Simulation summary

[HSE06] bixbyite indium sesquioxide, molybdenum–magnesium complex (MoIn–MgIn), charge +1, spin 1/2, on the In site with 6 O at a mean 2.18 Å and the In site with 6 O at a mean 2.19 Å, about C1 symmetry, nucleus: In with 6 O at 2.11 to 2.43 Å, 3.41 Å from the atom with the most spin: quadrupole coupling eQVzz/h of ¹¹⁵In = 122 MHz, field-gradient asymmetry η = 0.43, net spin on the atom (in its Voronoi cell) = 0.002 electrons, net s spin on the atom (in its PAW sphere) = 0.001 electrons